Calculated properties

Compound, Space group, Theory, Remark, Formation enthalpy [eV atom⁻¹], experimental value
CaAuH₃, "R3m, rhombohedral", LDA, -, -0.4, -
V₂BC, "Amm2, orthorhombic", RPA@PBEsol, doubtful: it includes the strain energy of another functional's geometry, -0.5, -
LiSr2CuAs2, P-6m2, LDA, doubtful: it includes the strain energy of another functional's geometry, -0.9, -
ZrMn₃CoCu, "R3m, rhombohedral", LDA, doubtful: it includes the strain energy of another functional's geometry, 0.0, -
NiSi, Immm, PBEsol, -, -0.4, NiSi (Pnma): formation enthalpy = -83.9 kJ/mol (298 K)
AuMnS₂, "R-3m, rhombohedral", SevenNet-l3i5 (machine-learned potential), -, -0.5, -
CdZn₂SeTe₂, "Imm2, orthorhombic", r2SCAN, -, -0.6, -
LuScCCl₂, "P2/m, monoclinic", optB88-vdW, -, -1.8, -